Simulation summary

tetragonal Be5Al3B4 in P-4m2
functional: GGA-PBE
magnetic moment: 0.00 Bohr magnetons per atom

hexagonal Ta4WGeC4 in P-6m2
functional: r²SCAN
magnetic moment: 0.00 Bohr magnetons per atom

Hf5CuTe2 in I4/mcm
functional: r2SCAN+rVV10
magnetic moment: 0.00 Bohr magnetons per atom

orthorhombic ZnSi2S5 in C222
functional: r²SCAN
magnetic moment: 0.00 Bohr magnetons per atom